Computed values

r2SCAN+rVV10 gives the reaction Ru(dmpd)* + H2 → RuH(dmpd)* + H* (with that H on an atom that held the fragment) on methylated amorphous SiO2 (a model of SiOCH), with 2.8 Si-CH3 and 1.4 OH per nm², carrying the product of O-H* + Ru(dmpd)2 → O-Ru(dmpd)* + Hdmpd (1.45 nm² surface unit cell) (remark: one patch of a glass that a learned potential made; the precursor's own reaction is doubtful; the slab may have a lower form) an atoms-in-molecules (AIM) charge of the reacting O atom at the transition state of -1.44 e and an atoms-in-molecules (AIM) charge of the reacting Ru atom at the transition state of 0.76 e.

r2SCAN+rVV10 predicts that the reaction O-[C3H9Si]* + MoO2Cl2 → O-MoO2Cl* + [C3H9Si]Cl at a full inhibitor layer of (dimethylamino)trimethylsilane (bound by SiMe3(NMe2) + H* → SiC3H9* + C2H7N; 3.1 per nm²) on hydroxylated monoclinic HfO2(-111) surface with 2.3 terminal and 2.3 bridging OH groups per nm² (1.31 nm² surface unit cell) (remark: an unconfirmed saddle) has an atoms-in-molecules (AIM) charge of the reacting O atom at the transition state of -1.24 e, an atoms-in-molecules (AIM) charge of the reacting Si atom at the transition state of 2.96 e, an atoms-in-molecules (AIM) charge of the reacting Mo atom at the transition state of 2.59 e and an atoms-in-molecules (AIM) charge of the reacting Cl atom at the transition state of -0.65 e.

r2SCAN+rVV10 predicts that the reaction Mo(cht)(CO)3 → Mo(cht)(CO)2* + CO (Mo(cht)(CO)3 = tricarbonyl(cycloheptatriene)molybdenum) on amorphous WO3 with 4.1 OH per nm² (a model of tungsten's native oxide) (1.46 nm² cell) (remark: a structure isn't fully relaxed; one patch of a glass that a learned potential made) has an atoms-in-molecules (AIM) charge of the reacting O atom at the transition state of -1.21 e, an atoms-in-molecules (AIM) charge of the reacting Mo atom at the transition state of 1.43 e and an atoms-in-molecules (AIM) charge of the reacting C atom at the transition state of 1.10 e.

r2SCAN+rVV10 gives the reaction Mo(CO)6 → Mo(CO)5* + CO at a full inhibitor layer of trimethoxy(phenyl)silane (bound by SiPh(OMe)3 + H* → SiC8H11O2* + CH4O; 1.8 per nm²), less one molecule per cell, on amorphous Al2O3 surface with an OH density of 7.2 nm⁻² (1.11 nm² surface unit cell) (remark: one patch of a glass that a learned potential made; the slab has a lower form) an atoms-in-molecules (AIM) charge of the reacting O atom at the transition state of -1.40 e, an atoms-in-molecules (AIM) charge of the reacting Mo atom at the transition state of 1.51 e and an atoms-in-molecules (AIM) charge of the reacting C atom at the transition state of 1.16 e.